{"formula": "LaYMg4", "sg": "F-43m", "xc": "DFT (r2SCAN)", "perceptual lightness L*": 82, "colour parameter a*": -2, "color parameter b*": 2, "C* (CIELAB color)": 3}
{"formula": "BaMn2Si2O7", "sg": "C2/c", "xc": "r²SCAN+U", "elastic constant C44 [GPa]": 48.0, "elastic constant C55 [GPa]": 34.7, "elastic constant C66 [GPa]": 35.5, "elastic constant C15 [GPa]": 1.3, "elastic constant C25 [GPa]": -1.0, "elastic constant C35 [GPa]": 3.9}
{"formula": "CrTa2Te2Se4", "sg": "Pc", "xc": "r²SCAN+rVV10", "elastic constant C11 [GPa]": 43.4, "elastic constant C12 [GPa]": 8.7, "elastic constant C13 [GPa]": 10.7, "elastic constant C22 [GPa]": 123, "elastic constant C23 [GPa]": 52.3, "elastic constant C33 [GPa]": 123}
{"formula": "TiBe2", "sg": "Fd-3m", "xc": "DFT (r2SCAN)", "imaginary part of the interband dielectric function at 0.5 eV": 59, "imaginary part of the interband dielectric function at 0.75 eV": 49, "imaginary part of the interband dielectric function at 1 eV": 39, "imaginary part of the interband dielectric function at 1.25 eV": 28, "imaginary part of the interband dielectric function at 1.5 eV": 20, "imaginary part of the interband dielectric function at 2 eV": 24}
{"formula": "Zr2MoSi2", "sg": "P4/mbm", "xc": "DFT (r2SCAN)", "⟨V_Bader⟩(Zr) [Å³]": 13.9, "⟨V_Bader⟩(Mo) [Å³]": 20.2, "⟨V_Bader⟩(Si) [Å³]": 18.7}
{"formula": "Y2RuAu", "sg": "P4/mmm", "xc": "DFT (r2SCAN)", "bare conduction-electron plasma energy Ep [eV]": 5.28, "lowest bare plasma energy over all polarisations [eV]": 4.69, "lowest plasmon energy ħω_pl [eV]": 11.74, "−ε′/ε″ (633 nm)": 0.10, "percentage of solar radiation absorbed by an opaque slab [%]": 41, "luminous transmittance T_lum for a 10 nm thin film [%]": 30}
{"formula": "Ru2MnSb", "sg": "Fm-3m", "xc": "DFT (r2SCAN)", "volume scaling exponent of the magnetic moment": 0.52, "hydrostatic bulk modulus [GPa]": 211}
{"formula": "Cs2CeCl4F2", "sg": "C2/m", "xc": "r²SCAN+rVV10", "density-of-states mass of conduction electrons [m0]": 43, "effective conduction band density of states (300 K) [per cm³]": 7e+21, "energy difference between the first and second conduction bands [eV]": 0.15, "hole mass [m0]": 5.3, "density of states effective mass of holes [m0]": 9.9, "effective DOS Nv (T = 300 K) [per cm³]": 7.8e+20}
{"formula": "Y3Pt4Si4", "sg": "Immm", "xc": "DFT (r2SCAN)", "formation enthalpy [eV/atom]": -1.22}
{"formula": "BaGaAlO4", "sg": "C2", "xc": "DFT (r2SCAN)", "K0 [GPa]": 78}
{"formula": "NaCuOsO5", "sg": "C2/c", "case": "189Os Mössbauer spectrum", "xc": "DFT (r2SCAN)", "Os isomer shift relative to a ¹⁸⁹Ir source [mm/s]": -1.86}
{"formula": "Ti3TeO8", "sg": "P1", "xc": "DFT (r2SCAN)", "NN Ti–O separation [Å]": 1.77, "NN Te–O separation [Å]": 1.88}
{"formula": "AlTi4Se4S4", "sg": "F-43m", "xc": "r²SCAN shifted to the HSE06 gap", "direct absorption coefficient at 589 nm [per μm]": 0.24, "ideal solar cell efficiency η (thickness L = 0.5 μm, direct absorption) [%]": 24.2}
{"formula": "LiSrIrF6", "sg": "P312", "xc": "DFT (r2SCAN)", "me* (∥ ab) [m0]": 11, "me*[001] [m0]": 4.5}
{"formula": "Y2Ag3In", "sg": "Fmmm", "xc": "DFT (r2SCAN)", "plasma energy ħω_p [eV]": 3.90, "Fermi velocity vF (rms) [×10⁵ m/s]": 4.55, "ρ0λ product [×10⁻¹⁶ Ω m²]": 16.5, "smallest intraband plasma frequency [eV]": 3.55, "Drude plasma energy (maximum over directions) [eV]": 4.45, "resistivity–mean free path product along the best axis [×10⁻¹⁶ Ω m²]": 12.9}
{"formula": "La2TeI2", "sg": "R-3m", "xc": "r²SCAN+rVV10", "imaginary part of the interband dielectric function at 3 eV": 1.2, "imaginary part of the interband dielectric function at 5 eV": 7.1}
{"formula": "TmMoO4", "sg": "C2/c", "xc": "hybrid DFT (HSE06)", "remark": "4f moments left out", "largest unsigned sphere-projected magnetic moment among molybdenum sites [μB]": 0.48}
{"formula": "C12H20MgN2", "sg": "P-1", "xc": "r²SCAN+rVV10", "effective mass of holes in a direction inclined at 24° to [1−11] [m0]": 6.6, "effective mass of holes in a direction inclined at 20° to [1−1−1] [m0]": 16}
{"formula": "CaPd5Au2", "sg": "I4/mmm", "xc": "DFT (r2SCAN)", "imaginary part of the interband dielectric function at 0.5 eV": 93, "imaginary part of the interband dielectric function at 0.75 eV": 46, "imaginary part of the interband dielectric function at 1 eV": 31, "imaginary part of the interband dielectric function at 1.25 eV": 23, "imaginary part of the interband dielectric function at 1.5 eV": 19, "imaginary part of the interband dielectric function at 2 eV": 15}
{"formula": "Mg3Mn2Al18", "sg": "Fd-3m", "xc": "DFT (r2SCAN)", "3d orbital population per Mn atom (occupied states)": 6.1, "EF-referenced center of mass of the occupied Mn 3d partial DOS [eV]": -2.52, "3p orbital population per Al atom (occupied states)": 2.3, "EF-referenced center of mass of the occupied Al 3p partial DOS [eV]": -4.34}
{"formula": "La6Cu5Ga", "sg": "Cmmm", "xc": "DFT (r2SCAN)", "5d orbital population per La atom (occupied states)": 2.3, "EF-referenced center of mass of the occupied La 5d partial DOS [eV]": -1.91, "4f orbital population per La atom (occupied states)": 0.2, "EF-referenced center of mass of the occupied La 4f partial DOS [eV]": -1.38, "3d orbital population per Cu atom (occupied states)": 9.7, "EF-referenced center of mass of the occupied Cu 3d partial DOS [eV]": -3.03}
{"formula": "Zr6RhGe2", "sg": "P-62m", "xc": "DFT (r2SCAN)", "remark": "metallic, and in good metals electrons carry most of the heat", "Pugh's ductility index (B/G)": 2.61, "P-wave velocity VP [km/s]": 5.08, "transverse elastic wave velocity vt [km/s]": 2.56, "vm [km/s]": 2.87, "Debye temperature [K]": 314, "κL,min [W/m·K]": 0.77}
{"formula": "Ca2InSn", "sg": "P4/mmm", "xc": "DFT (r2SCAN)", "Ca 3d contribution to N(EF) in states per eV per Ca atom": 0.22, "In 5s contribution to N(EF) in states per eV per In atom": 0.076, "In 5p contribution to N(EF) in states per eV per In atom": 0.42, "Sn 5s contribution to N(EF) in states per eV per Sn atom": 0.033, "Sn 5p contribution to N(EF) in states per eV per Sn atom": 0.22}
{"formula": "Hf2Ir", "sg": "Fd-3m", "xc": "DFT (r2SCAN)", "⟨V_Bader⟩(Hf) [Å³]": 15.9, "⟨V_Bader⟩(Ir) [Å³]": 27.1}